Simulation summary

[binary-encounter-Bethe (BEB) theory on G0W0 levels//ωB97X-D3(BJ)] gaseous PH2Br, name: bromophosphine (remark: this method missed its lab check): maximum total ionisation cross section by electron impact = 8.95 Å²
[binary-encounter-Bethe (BEB) theory on G0W0 levels//ωB97X-D3(BJ)] gaseous GaMe2(OPh), name: dimethyl(phenoxo)gallium (remark: this method missed its lab check): maximum total ionisation cross section by electron impact = 25.4 Å²
[binary-encounter-Bethe (BEB) theory on G0W0 levels//ωB97X-D3(BJ)] gaseous HfF4(AsH3), name: (arsine)tetrafluorohafnium (remark: not checked against measurements): maximum total ionisation cross section by electron impact = 12.8 Å², electron ionization (EI) cross-section peak energy = 96 eV
[binary-encounter-Bethe (BEB) theory on G0W0 levels//ωB97X-D3(BJ)] gaseous PtF, name: platinum monofluoride (remark: not checked against measurements): maximum total ionisation cross section by electron impact = 8.64 Å², electron ionization (EI) cross-section peak energy = 82 eV